Computed values

HfV2SnO8 (I-42m) | PBE+U | largest spin moment on one atom 1.080 μB
SnGeO4 (P2/c, No. 13), +1% isotropic strain within the (001) plane | WC | volume 10.9 Å³ per atom
Rb6ScAlO6 (Cm, No. 8) | LDA | volume 18.9 Å³ per atom
Mg2Cd3HgTe6 (Cm), +1% biaxial strain in the (100) plane | GGA-PBE | longest distance from Te to its first shell of neighbours 2.893 Å | strain normal to the (100) plane -1.323 %
SrZnSi3 (I4mm, No. 107) | r²SCAN | lowest optical phonon at the zone centre (negative if imaginary) 111.4 cm⁻¹
InGa2Sb2As (P3m1, No. 156), pressurized to 6 GPa | HSE06@PBE | calculated band gap 0.91 eV
CuH4VO4 (P-1, No. 2) | rVV10 | formation energy -1.24 eV per atom
TiO2 (titanium(IV) oxide) (Fd-3m, No. 227), +1.5% isotropic strain within the (001) plane | r²SCAN | calculated band gap 3.75 eV; vs measured: unstrained TiO2 (phase not stated): band gap 3.05 eV (above 800 K)